Simulation summary

the gas-phase dissociative electron attachment e⁻ + SiMeF3 → SiF3 + CH3⁻ by PBE0-D3(BJ)//ωB97X-D3(BJ) (remark: not checked against measurements) -> thermochemical threshold at 0 K 4.30 eV
reaction CH2C(C)C(CH3)CO* + O* → CHC(C)C(CH3)CO* + OH* on the Ru(10-15) surface by optB88-vdW//rev-vdW-DF2 (remark: the same calculation in rev-vdW-DF2 missed its lab check; the barrier may be far too high, as the path may not begin at the reactant's lowest pose) -> activation energy relative to the separately adsorbed reactants 2.39 eV
zinc-blende Al0.67Sc0.33N doped with 18.8% Be on the cation sublattice and compensated by 6.25% vacancies on the N sublattice, σ = 0, single SQS configuration, Al23Sc16Be9N45 by r²SCAN+rVV10 (remark: not checked against measurements) -> relative energy (wurtzite phase = 0) 106.1 meV per formula unit
LaPd2Ga3 (No. 191), crystal structure from r2SCAN by r2SCAN -> mean Fermi velocity vF 8.19 ×10⁵ m/s
bare W(110) surface relative to amorphous SiO2 with 4.1 OH nm⁻², initial uptake of (cyclopentadienyl)tris(dimethylamido)hafnium after the inhibitor C6H6 (100 Pa; a layer with a one-molecule gap in each cell wherever it stays), gas-phase precursor at a pressure of 10 Pa by transition-state theory on rev-vdW-DF2//r²SCAN+rVV10 (no better than guessing on published processes) (remark: this method missed its lab check on sticking probabilities; first steps on ideal surfaces, not a film's selectivity; one patch of a glass that a learned potential made; the limits are for a further step that takes 1 s or no time; the slab has a lower form; this approach missed its lab check on selectivity; uptake on W(110) is rough) -> minimum log10 ratio of the uptake rate on W(110) to that on SiO2 at 150 °C -3.8, log10(uptake rate on W(110) / uptake rate on SiO2) at 150 °C, upper limit 0.0
non-crystalline SiO2 with 4.1 surface OH groups per square nanometer, reaction O-H* + Ru(dmpd)2 → O-Ru(dmpd)* + Hdmpd (Ru(dmpd)2 = bis(2,4-dimethylpentadienyl)ruthenium) at a full inhibitor layer of (dimethylamino)trimethylsilane (bound by SiMe3(NMe2) + H* → SiC3H9* + C2H7N; 2.8 per nm²), less one molecule per cell,, 1.45 nm² supercell, gas pressure 10 Pa by transition-state theory on rev-vdW-DF2//r²SCAN+rVV10 (remark: not checked against measurements; one patch of a glass that a learned potential made; the slab has a lower form; with estimated vibrations) -> log10 of the net rate per site in s⁻¹ at 150 °C, for this reaction in the absence of competing ones -10.8, log10 of the net rate per site in s⁻¹ at 250 °C, for this reaction in the absence of competing ones -9.0, log10 of the net rate per site in s⁻¹ at 350 °C, for this reaction in the absence of competing ones -7.7
the gas-phase dissociation nBuOH → CH3CH2CH2CH2O + H, parent molecule: 1-butanol by CCSD(T)//ωB97X-D3(BJ) (remark: not checked against measurements) -> energy required to break the bond at T = 0 K 4.43 eV
2H-MoS2 (P63/mmc), interstitial Li by HSE06 + a hydrogenic model with r²SCAN's band mass (remark: a lower state may be missing; this method missed its lab check) -> trap level Et − Ev (1+/0) 1.36 eV, trap depth Ec − Et (1+/0) 0.09 eV
atomic H adsorbed on Si(111), with one H on each top Si atom, θ = 0.87 nm⁻² by HSE06-D3//r²SCAN+rVV10 (remark: not checked against measurements; at best metastable, as a reacted form is lower in r2SCAN+rVV10; a bond of the surface opens) -> adsorbate binding energy Eb (more negative = stronger binding) -0.75 eV, adsorption energy relative to ½ H2 1.51 eV
polar Pca2₁ phase of Hf0.5Zr0.5O2 with 3.12 cat.% Gd and F on 1.56% of anion sites, σ = 0, single SQS configuration, Zr16Hf15GdO63F by HSE06 on r²SCAN+rVV10 geometries (remark: not checked against measurements; 4f levels left out) -> calculated band gap Eg (counting any defect levels) 5.70 eV
(0001) surface of LaF3, reaction La* + 3 F* + N2H4(g) → La vacancy + LaF3(N2H4)(g) at a top La atom (originally bonded to 9 F), surface area of 1.33 nm² per cell by HSE06-D3(BJ)//r²SCAN+rVV10 (remark: not checked against measurements) -> overall reaction energy per removed atom 4.82 eV
In in place of one Si atom 4.4 Å below the Si-terminated tetragonal WSi2(112) surface by RPBE on rescaled rev-vdW-DF2 geometries (remark: the same calculation in rev-vdW-DF2 missed its lab check on pure metals) -> substitution energy of In for Si (In referenced to gas-phase InH3 minus 3/2 H2, Si to solid Si) 0.81 eV